| Crystal | Symmetry | Case | Functional | Result |
|---|---|---|---|---|
| HfMoGe (hafnium molybdenum germanide) | #62 | Mo 3d level, reference: molybdenum, in space group 229 | DFT (r2SCAN) | binding energy from the Fermi level 227.73 eV; binding energy shift -0.17 eV; initial state part of the shift -0.04 eV; screening part of the shift -0.13 eV |
| Ti3Si | P42/n | Ti 2p core level, reference: titanium, in space group 194 | DFT (r2SCAN) | binding energy from the Fermi level 453.46 eV; binding energy shift -0.34 eV; initial state part of the shift -0.25 eV; screening part of the shift -0.09 eV |
| Pa₂Ni₃ZnGe₄ (protactinium nickel zinc germanide) | #115 | Ge 3d level, reference: germanium, in space group 227 | DFT (r2SCAN) | binding energy from the Fermi level 28.79 eV; binding energy shift -0.57 eV; initial state part of the shift -0.29 eV; screening part of the shift -0.28 eV |
| A15 V3Pt | Pm-3n | Pt 4f core level, reference: platinum, in space group 225 | DFT (r2SCAN) | binding energy from the Fermi level 72.60 eV; binding energy shift 1.53 eV; initial state part of the shift 1.11 eV; screening part of the shift 0.42 eV |
| CoNi₃Si₈ (cobalt nickel silicide) | #221 | Co 2p3/2 level | hybrid DFT (HSE06) | binding energy from the Fermi level 777.46 eV |
| YPdSi | Pmmn | Y 3d core level, reference: yttrium, in space group 194 | DFT (r2SCAN) | binding energy from the Fermi level 156.03 eV; binding energy shift 0.23 eV; initial state part of the shift -0.15 eV; screening part of the shift 0.38 eV |
| NiP | Cmc21 | P 2p core level, reference: CoP, in space group 62 | DFT (r2SCAN) | binding energy from the Fermi level 129.18 eV; binding energy shift -0.32 eV; initial state part of the shift -0.20 eV; screening part of the shift -0.11 eV |
| Ti8GeSi7 | P-1 | Ti 2p core level, reference: titanium, in space group 194 | DFT (r2SCAN) | binding energy from the Fermi level 453.95 eV; binding energy shift 0.15 eV; initial state part of the shift 0.06 eV; screening part of the shift 0.09 eV |